Relaxed structures from a DFT study of a free-standing (101) film of 6 cation layers cut from tetragonal (P42/nmc) ZrO2; indexed on a 3.6 × 3.6 × 5.2 Å cell, bare, doped with 1 La for Zr and 1 F for O per 45 Å² cell

They can include metastable forms, forms that only their symmetry keeps from distorting, and reference structures, such as a clean host or a free molecule. Many lattices were held, and may come from another functional. Learned potentials proposed many of the starting structures, and made any amorphous part.

A film (1 F, 1 La, 47 O and 23 Zr atoms), relaxed in r2SCAN+rVV10:
72
Lattice="7.1895 0 0 3.5947 6.3247 0 0 0 30.7" pbc="T T F"
O 3.585 0.256 6.98
O 7.175 0.254 6.982
O 5.394 3.752 7.181
O 8.99 3.751 7.182
Zr 3.596 4.698 7.8
Zr 7.19 4.7 7.798
Zr 1.813 1.439 7.921
Zr 5.407 1.436 7.919
O 3.602 2.326 8.489
O 7.196 2.329 8.482
O 5.389 5.886 8.735
O 8.981 5.885 8.736
O 3.594 4.48 9.888
O 7.188 4.48 9.888
O 1.8 1.694 10.14
O 5.401 1.694 10.141
Zr 3.601 2.591 10.74
Zr 7.195 2.595 10.732
Zr 5.396 5.712 10.794
Zr 8.99 5.713 10.795
O 3.598 0.272 11.363
O 7.193 0.264 11.382
O 5.39 3.819 11.639
O 8.991 3.819 11.639
O 3.598 2.391 12.837
O 7.193 2.395 12.824
O 5.401 5.964 13.123
O 8.984 5.964 13.123
Zr 3.597 0.513 13.708
Zr 7.192 0.518 13.695
Zr 5.398 3.655 13.727
Zr 8.986 3.655 13.727
O 3.597 4.533 14.291
O 7.193 4.511 14.32
O 1.786 1.774 14.599
O 5.411 1.773 14.599
O 3.599 0.333 15.772
O 7.194 0.338 15.801
O 5.38 3.918 16.062
O 9.006 3.917 16.064
Zr 3.598 4.782 16.627
Zr 1.787 1.59 16.677
Zr 5.409 1.589 16.677
Zr 7.193 4.774 16.68
O 7.192 2.508 17.208
O 3.599 2.449 17.283
O 5.444 6.038 17.561
O 8.943 6.038 17.561
O 3.598 4.654 18.679
O 7.195 4.611 18.786
O 1.751 1.818 19.003
O 5.447 1.817 19.006
Zr 3.599 2.745 19.498
Zr 5.395 5.86 19.646
Zr 8.995 5.86 19.649
Zr 7.194 2.726 19.652
O 3.598 0.491 20.23
O 7.196 0.331 20.367
O 5.308 3.943 20.417
O 9.081 3.94 20.418
O 3.602 2.638 21.591
O 7.193 2.715 21.684
O 5.672 5.791 22.143
O 8.721 5.794 22.134
Zr 3.601 0.834 22.484
Zr 5.337 3.712 22.514
Zr 9.051 3.712 22.515
La 7.195 0.576 22.933
O 3.599 4.5 23.348
O 5.193 1.85 23.444
O 2.008 1.85 23.442
F 7.199 4.136 23.72

A film (1 F, 1 La, 47 O and 23 Zr atoms), relaxed in r2SCAN+rVV10:
72
Lattice="7.1895 0 0 3.5947 6.3247 0 0 0 30.7" pbc="T T F"
O 3.644 0.274 6.978
O 7.232 0.275 6.984
O 5.396 3.772 7.185
O 8.993 3.769 7.187
Zr 3.608 4.718 7.803
Zr 7.201 4.721 7.802
Zr 1.767 1.462 7.922
Zr 5.363 1.456 7.92
O 3.588 2.344 8.491
O 7.181 2.35 8.484
O 5.419 5.909 8.737
O 9.007 5.906 8.739
O 3.613 4.5 9.889
O 7.205 4.5 9.892
O 1.789 1.716 10.142
O 5.391 1.715 10.143
Zr 3.591 2.611 10.742
Zr 7.184 2.615 10.735
Zr 5.394 5.733 10.795
Zr 8.988 5.734 10.797
O 3.596 0.294 11.364
O 7.191 0.284 11.384
O 5.398 3.84 11.642
O 9.001 3.84 11.641
O 3.601 2.413 12.84
O 7.196 2.417 12.827
O 5.401 5.986 13.125
O 8.984 5.986 13.125
Zr 3.598 0.535 13.711
Zr 7.193 0.539 13.698
Zr 5.399 3.676 13.73
Zr 8.988 3.676 13.73
O 7.194 4.532 14.323
O 3.599 4.555 14.293
O 1.787 1.795 14.602
O 5.413 1.795 14.602
O 3.6 0.355 15.774
O 7.195 0.36 15.804
O 5.381 3.94 16.066
O 9.007 3.939 16.067
Zr 3.599 4.804 16.631
Zr 1.788 1.611 16.68
Zr 5.41 1.61 16.68
Zr 7.194 4.795 16.683
O 7.193 2.529 17.212
O 3.599 2.47 17.287
O 5.445 6.059 17.564
O 8.943 6.06 17.565
O 3.599 4.676 18.683
O 7.195 4.632 18.79
O 1.751 1.839 19.007
O 5.447 1.838 19.009
Zr 3.599 2.766 19.501
Zr 7.194 2.746 19.653
Zr 5.395 5.881 19.651
Zr 8.994 5.881 19.653
O 3.598 0.513 20.233
O 7.195 0.352 20.37
O 5.307 3.963 20.42
O 9.081 3.962 20.421
O 3.6 2.659 21.594
O 7.193 2.737 21.686
O 5.671 5.813 22.142
O 8.72 5.815 22.137
Zr 3.6 0.854 22.486
Zr 5.337 3.733 22.517
Zr 9.051 3.733 22.517
La 7.194 0.597 22.936
O 2.007 1.871 23.445
O 5.192 1.871 23.446
O 3.599 4.521 23.35
F 7.197 4.158 23.722

A film (1 F, 1 La, 47 O and 23 Zr atoms), relaxed in r2SCAN+rVV10:
72
Lattice="7.1895 0 0 3.5947 6.3247 0 0 0 30.8" pbc="T T F"
O 3.57 0.262 6.983
O 7.175 0.264 6.984
O 5.412 3.756 7.191
O 9.006 3.762 7.188
Zr 3.606 4.709 7.805
Zr 7.202 4.709 7.805
Zr 1.848 1.442 7.923
Zr 5.443 1.454 7.925
O 3.624 2.334 8.49
O 7.223 2.334 8.491
O 5.394 5.895 8.744
O 8.99 5.897 8.739
O 3.606 4.488 9.893
O 7.198 4.489 9.893
O 1.827 1.7 10.149
O 5.421 1.708 10.143
Zr 3.623 2.601 10.741
Zr 7.221 2.601 10.741
Zr 5.416 5.725 10.806
Zr 9.011 5.723 10.796
O 3.623 0.278 11.378
O 7.208 0.278 11.377
O 5.409 3.826 11.647
O 9.001 3.832 11.64
O 3.598 2.404 12.835
O 7.224 2.403 12.837
O 5.415 5.982 13.128
O 9.01 5.961 13.138
Zr 3.623 0.527 13.716
Zr 7.206 0.526 13.716
Zr 5.415 3.663 13.729
Zr 9.009 3.668 13.727
O 3.626 4.526 14.323
O 7.203 4.527 14.322
O 1.819 1.779 14.614
O 5.411 1.798 14.596
O 3.669 0.345 15.789
O 7.157 0.345 15.787
O 5.416 3.899 16.098
O 9.01 3.933 16.06
Zr 1.822 1.646 16.674
Zr 5.416 1.613 16.7
Zr 3.62 4.785 16.658
Zr 7.213 4.784 16.658
O 3.596 2.483 17.281
O 7.236 2.481 17.283
O 5.412 6.075 17.479
O 9.01 6.029 17.587
O 3.681 4.624 18.745
O 7.148 4.625 18.744
O 5.415 1.878 18.998
O 1.822 1.817 19.105
Zr 5.417 5.842 19.537
Zr 9.011 5.868 19.641
Zr 3.629 2.73 19.686
Zr 7.202 2.73 19.686
O 3.661 0.433 20.261
O 7.171 0.434 20.26
O 5.416 3.941 20.471
O 9.008 4.019 20.497
O 5.416 6.039 21.676
O 3.718 2.56 21.791
O 7.112 2.559 21.793
O 9.01 6.296 22.204
Zr 3.468 0.58 22.484
Zr 7.364 0.579 22.483
Zr 5.415 3.9 22.554
La 9.01 3.814 22.914
O 3.861 4.942 23.369
O 6.969 4.942 23.37
O 1.821 1.449 23.501
F 5.41 2.245 23.817

A film (1 F, 1 La, 47 O and 23 Zr atoms), relaxed in r2SCAN+rVV10:
72
Lattice="7.1895 0 0 3.5947 6.3247 0 0 0 30.8" pbc="T T F"
O 3.644 0.269 6.984
O 7.244 0.268 6.984
O 5.414 3.767 7.185
O 9.008 3.762 7.189
Zr 3.623 4.713 7.805
Zr 7.216 4.712 7.802
Zr 5.387 1.449 7.922
Zr 1.794 1.453 7.926
O 3.61 2.342 8.487
O 7.197 2.34 8.491
O 5.426 5.897 8.742
O 9.023 5.901 8.739
O 3.617 4.493 9.896
O 7.226 4.494 9.889
O 1.812 1.713 10.139
O 5.404 1.703 10.147
Zr 3.61 2.604 10.743
Zr 7.199 2.608 10.733
Zr 5.41 5.723 10.8
Zr 9.005 5.726 10.801
O 3.608 0.279 11.376
O 7.213 0.288 11.374
O 5.42 3.835 11.639
O 9.006 3.825 11.647
O 3.637 2.408 12.832
O 7.182 2.415 12.838
O 5.407 5.959 13.136
O 9.012 5.978 13.119
Zr 3.611 0.527 13.71
Zr 7.212 0.537 13.697
Zr 5.429 3.658 13.74
Zr 9.003 3.67 13.727
O 3.61 4.519 14.337
O 7.229 4.538 14.327
O 1.809 1.799 14.573
O 5.4 1.769 14.619
O 3.525 0.352 15.772
O 7.23 0.36 15.771
O 5.442 3.907 16.057
O 9.005 3.877 16.109
Zr 3.63 4.795 16.593
Zr 1.874 1.599 16.668
Zr 5.453 1.618 16.696
Zr 7.226 4.802 16.71
O 3.664 2.506 17.301
O 7.252 2.418 17.352
O 5.399 6.007 17.509
O 8.905 6.071 17.461
O 3.581 4.688 18.691
O 7.058 4.537 18.851
O 1.967 1.723 19.006
O 5.43 1.948 19.161
Zr 3.66 2.886 19.604
Zr 5.296 5.794 19.583
Zr 7.393 2.607 19.684
La 8.9 5.918 19.865
O 7.397 0.585 20.527
O 9.132 3.654 20.679
O 4.851 4.198 20.777
O 6.739 6.306 20.888
F 4.1 2.075 21.674
O 6.937 2.812 21.692
O 9.012 5.994 22.321
Zr 7.076 0.946 22.703
Zr 3.26 0.339 22.842
Zr 8.837 3.853 22.758
Zr 5.265 3.727 22.856
O 4.996 5.817 22.995
O 1.785 1.84 23.182
O 3.401 3.896 23.581
O 7.125 4.702 23.57
O 5.758 1.945 23.816

A film (1 F, 1 La, 47 O and 23 Zr atoms), relaxed in r2SCAN+rVV10:
72
Lattice="7.1895 0 0 3.5947 6.3247 0 0 0 30.7" pbc="T T F"
O 3.543 0.229 6.989
O 7.16 0.226 6.978
O 5.344 3.715 7.19
O 8.931 3.731 7.182
Zr 3.543 4.673 7.804
Zr 7.143 4.669 7.802
Zr 1.737 1.397 7.917
Zr 5.327 1.426 7.926
O 3.533 2.308 8.48
O 7.139 2.292 8.496
O 5.337 5.855 8.742
O 8.946 5.862 8.734
O 3.548 4.453 9.898
O 7.137 4.454 9.885
O 1.751 1.658 10.148
O 5.328 1.676 10.137
Zr 3.535 2.567 10.74
Zr 7.14 2.563 10.74
Zr 5.336 5.691 10.803
Zr 8.935 5.685 10.789
O 3.55 0.229 11.394
O 7.127 0.256 11.357
O 5.35 3.787 11.645
O 8.923 3.799 11.635
O 3.511 2.373 12.821
O 7.168 2.37 12.844
O 5.32 5.944 13.119
O 8.952 5.91 13.144
Zr 3.55 0.486 13.704
Zr 7.13 0.497 13.718
Zr 5.342 3.639 13.718
Zr 8.926 3.64 13.732
O 7.113 4.513 14.296
O 3.558 4.456 14.378
O 1.767 1.734 14.61
O 5.321 1.77 14.564
O 3.645 0.288 15.784
O 7.083 0.323 15.765
O 5.398 3.835 16.145
O 8.868 3.903 16.058
Zr 1.723 1.601 16.651
Zr 5.299 1.592 16.661
Zr 3.536 4.72 16.671
Zr 7.135 4.783 16.708
O 3.486 2.493 17.107
O 7.142 2.36 17.431
O 5.363 6.039 17.445
O 8.997 6.01 17.565
O 3.506 4.543 18.786
O 7.287 4.567 18.871
O 5.159 1.814 18.971
O 1.788 1.963 19.285
Zr 8.953 5.847 19.61
Zr 6.972 2.614 19.655
La 5.336 5.871 19.775
Zr 3.533 2.78 19.943
O 6.852 0.619 20.561
O 5.404 3.679 20.736
O 3.82 0.315 20.766
O 9.43 4.334 20.914
O 7.588 2.722 21.715
O 3.524 2.486 22.007
O 5.246 6.017 22.213
Zr 7.272 1.052 22.728
Zr 3.386 0.528 22.785
Zr 5.353 3.822 22.847
F 9.101 6.094 22.814
Zr 9.123 3.797 22.866
O 7.168 4.772 23.425
O 1.793 1.759 23.709
O 5.768 2.057 23.657
O 3.659 4.424 23.722

A film (1 F, 1 La, 47 O and 23 Zr atoms), relaxed in r2SCAN+rVV10:
72
Lattice="7.1895 0 0 3.5947 6.3247 0 0 0 30.9" pbc="T T F"
O 6.79 0.092 6.993
O 5.422 3.895 7.224
O 3.578 0.291 7.292
O 8.959 3.641 7.365
Zr 7.159 4.613 7.917
Zr 3.627 4.697 8
Zr 5.455 1.218 8.075
Zr 1.993 1.591 8.141
O 3.74 2.485 8.618
O 7.204 2.2 8.662
O 5.147 5.981 8.868
O 9.016 5.749 9.012
O 6.954 4.431 9.905
O 3.631 4.478 10.232
O 1.944 1.744 10.272
O 5.378 1.601 10.355
Zr 7.211 2.567 10.869
Zr 5.42 5.672 10.907
Zr 3.697 2.58 10.955
Zr 9.123 5.755 11.07
O 7.29 0.408 11.482
O 3.617 0.174 11.601
O 5.569 3.765 11.836
O 8.75 3.82 11.766
O 3.573 2.644 12.999
O 7.199 2.396 13.111
O 9.304 5.708 13.392
O 5.12 5.678 13.506
Zr 8.918 3.599 13.836
Zr 5.482 3.621 13.935
La 3.599 0.464 14.062
Zr 7.218 0.598 14.127
O 7.235 4.426 14.683
F 3.554 4.094 14.947
O 1.725 1.815 14.964
O 5.469 1.791 14.961
O 7.174 0.191 16.1
O 3.586 0.336 16.399
O 5.424 3.919 16.535
O 8.967 3.874 16.674
Zr 1.839 1.62 17.126
Zr 5.389 1.586 17.109
Zr 7.191 4.737 17.132
Zr 3.604 4.74 17.222
O 7.182 2.368 17.722
O 3.633 2.508 17.716
O 5.265 6.065 18.048
O 9.103 6.068 18.046
O 7.172 4.616 19.187
O 3.587 4.592 19.289
O 5.388 1.848 19.499
O 1.832 1.867 19.462
Zr 3.613 2.7 20.102
Zr 7.205 2.71 20.064
Zr 5.406 5.846 20.12
Zr 9.025 5.854 20.122
O 3.615 0.403 20.727
O 7.219 0.446 20.709
O 5.397 3.963 20.989
O 8.933 3.963 20.983
O 3.556 2.547 22.144
O 7.157 2.552 22.13
O 5.413 6.126 22.385
O 9.028 6.12 22.376
Zr 3.67 0.647 22.95
Zr 7.26 0.694 22.963
Zr 5.379 3.744 23.068
Zr 8.974 3.742 23.065
O 3.598 4.685 23.685
O 7.193 4.714 23.678
O 1.702 1.876 23.907
O 5.325 1.864 23.893

A film (1 F, 1 La, 47 O and 23 Zr atoms), relaxed in r2SCAN+rVV10:
72
Lattice="7.1895 0 0 3.5947 6.3247 0 0 0 30.9" pbc="T T F"
O 3.247 0.124 7.024
O 9.033 3.937 7.242
O 7.186 0.296 7.307
O 5.376 3.657 7.379
Zr 3.585 4.625 7.946
Zr 7.248 4.717 8.031
Zr 1.861 1.223 8.083
Zr 5.59 1.599 8.15
O 7.347 2.494 8.608
O 3.604 2.251 8.664
O 8.753 5.997 8.928
O 5.438 5.751 9.01
O 3.401 4.465 9.958
O 1.784 1.621 10.322
O 5.535 1.854 10.256
O 7.216 4.441 10.285
Zr 3.626 2.563 10.823
Zr 7.311 2.545 10.98
Zr 8.999 5.631 10.992
Zr 5.493 5.724 11.071
O 3.674 0.41 11.342
O 7.194 0.259 11.563
O 9.201 3.703 11.922
O 5.084 3.831 11.914
F 3.638 2.198 13.085
O 7.159 2.687 13.068
O 8.746 5.801 13.32
O 5.65 5.856 13.313
La 7.182 0.494 14.024
Zr 5.437 3.706 13.991
Zr 8.896 3.712 14.042
Zr 3.611 0.422 14.269
O 3.589 4.399 14.576
O 7.159 4.507 14.872
O 1.913 1.809 14.957
O 5.279 1.818 14.965
O 3.603 0.329 16.26
O 7.179 0.342 16.367
O 9.007 3.934 16.504
O 5.348 3.913 16.558
Zr 1.787 1.608 17.11
Zr 5.39 1.617 17.116
Zr 3.582 4.764 17.139
Zr 7.175 4.746 17.172
O 3.577 2.45 17.74
O 7.194 2.531 17.673
O 5.469 6.059 18.027
O 8.899 6.051 18.037
O 3.587 4.637 19.194
O 7.17 4.6 19.262
O 5.408 1.868 19.446
O 1.771 1.855 19.462
Zr 3.589 2.722 20.049
Zr 7.185 2.714 20.078
Zr 5.404 5.853 20.109
Zr 8.982 5.851 20.109
O 7.189 0.416 20.72
O 3.602 0.454 20.691
O 5.34 3.962 20.97
O 8.993 3.961 20.963
O 3.561 2.556 22.119
O 7.16 2.559 22.121
O 5.41 6.123 22.361
O 8.982 6.118 22.368
Zr 3.628 0.696 22.941
Zr 7.223 0.661 22.933
Zr 5.374 3.747 23.052
Zr 8.966 3.747 23.05
O 3.587 4.713 23.663
O 7.179 4.686 23.672
O 1.742 1.867 23.875
O 5.329 1.868 23.876

A film (1 F, 1 La, 47 O and 23 Zr atoms), relaxed in r2SCAN+rVV10:
72
Lattice="7.1895 0 0 3.5947 6.3247 0 0 0 30.9" pbc="T T F"
O 0.483 0.028 7.013
O 8.989 4.07 7.241
O 3.67 0.295 7.409
O 5.38 3.638 7.41
Zr 7.2 4.547 7.99
Zr 1.773 1.156 8.094
Zr 3.553 4.721 8.072
Zr 5.217 1.638 8.228
O 7.238 2.26 8.537
O 3.4 2.512 8.7
O 5.431 5.696 9.069
O 9.379 6.104 9.06
O 7.571 4.377 9.963
O 5.317 2.098 10.297
O 1.748 1.566 10.351
O 3.658 4.481 10.436
Zr 3.449 2.518 10.986
Zr 7.208 2.547 11
Zr 8.98 5.569 11.063
Zr 5.198 5.87 11.1
O 3.596 0.286 11.512
O 7.047 0.476 11.473
O 8.878 3.627 11.943
F 5.925 4.06 11.918
O 3.873 2.693 12.988
O 7.036 2.362 13.167
O 5.086 5.801 13.339
O 9.187 5.766 13.306
La 3.576 0.499 14.035
Zr 7.135 0.569 14.139
Zr 8.966 3.673 14.059
Zr 5.353 3.642 14.236
O 7.213 4.489 14.704
O 1.724 1.799 14.935
O 3.506 4.33 14.928
O 5.411 1.731 15.061
O 7.23 0.298 16.169
O 3.511 0.326 16.408
O 5.416 3.915 16.436
O 8.894 3.814 16.616
Zr 1.762 1.567 17.121
Zr 3.551 4.729 17.121
Zr 7.165 4.742 17.134
Zr 5.334 1.535 17.164
O 3.597 2.514 17.679
O 7.108 2.381 17.763
O 5.242 5.974 18.035
O 9.055 5.988 17.991
O 7.184 4.586 19.19
O 3.525 4.553 19.262
O 1.784 1.813 19.409
O 5.314 1.752 19.485
Zr 7.145 2.658 20.03
Zr 3.548 2.669 20.067
Zr 5.318 5.777 20.098
Zr 8.951 5.785 20.116
O 3.516 0.334 20.725
O 7.155 0.406 20.681
O 5.389 3.887 20.931
O 8.933 3.882 20.972
O 3.601 2.48 22.118
O 7.152 2.501 22.103
O 8.948 6.065 22.334
O 5.307 6.011 22.373
Zr 3.489 0.56 22.905
Zr 7.107 0.659 22.941
Zr 5.351 3.668 23.035
Zr 8.962 3.68 23.048
O 7.159 4.653 23.647
O 3.54 4.591 23.68
O 1.784 1.779 23.839
O 5.444 1.803 23.887

A film (1 F, 1 La, 47 O and 23 Zr atoms), relaxed in r2SCAN+rVV10:
72
Lattice="7.1895 0 0 3.5947 6.3247 0 0 0 30.6" pbc="T T F"
O 3.576 0.243 7.017
O 7.194 0.25 6.976
O 8.956 3.763 7.145
O 5.402 3.73 7.17
Zr 7.184 4.667 7.745
Zr 3.572 4.693 7.828
Zr 1.779 1.397 7.931
Zr 5.38 1.439 7.939
O 3.568 2.373 8.424
O 7.191 2.32 8.512
O 5.323 5.834 8.735
O 9.036 5.855 8.736
O 7.196 4.513 9.853
O 3.563 4.432 9.995
O 1.832 1.653 10.123
O 5.339 1.698 10.091
Zr 3.585 2.531 10.732
Zr 7.176 2.584 10.743
Zr 5.481 5.622 10.786
Zr 8.912 5.559 10.791
F 7.172 0.331 10.952
O 3.617 0.258 11.343
O 5.559 3.766 11.618
O 8.78 3.721 11.673
O 7.05 2.136 12.779
O 3.601 2.631 12.814
O 5.131 5.878 12.937
O 9.288 5.809 12.986
Zr 5.415 3.589 13.736
La 3.611 0.456 13.801
Zr 9.119 3.671 13.835
Zr 7.211 0.494 13.96
O 7.211 4.401 14.284
O 3.685 4.45 14.603
O 1.736 1.778 14.729
O 5.459 1.775 14.766
O 7.201 0.32 15.992
O 3.615 0.301 16.142
O 8.981 3.938 16.189
O 5.478 3.878 16.312
Zr 1.829 1.554 16.877
Zr 5.416 1.58 16.889
Zr 3.642 4.731 16.88
Zr 7.23 4.728 16.906
O 3.599 2.512 17.414
O 7.243 2.428 17.502
O 5.323 6.018 17.779
O 9.1 6.007 17.789
O 3.639 4.567 19.003
O 7.215 4.606 18.954
O 1.851 1.808 19.217
O 5.397 1.835 19.187
Zr 3.621 2.689 19.817
Zr 7.22 2.684 19.803
Zr 5.403 5.813 19.865
Zr 9.018 5.809 19.86
O 7.203 0.42 20.442
O 3.624 0.376 20.473
O 5.466 3.919 20.721
O 8.997 3.92 20.708
O 3.638 2.526 21.864
O 7.246 2.515 21.873
O 5.398 6.083 22.107
O 9.021 6.07 22.12
Zr 3.596 0.63 22.676
Zr 7.187 0.652 22.689
Zr 5.428 3.71 22.803
Zr 9.027 3.705 22.8
O 3.629 4.645 23.427
O 7.217 4.669 23.413
O 1.873 1.825 23.624
O 5.456 1.825 23.617
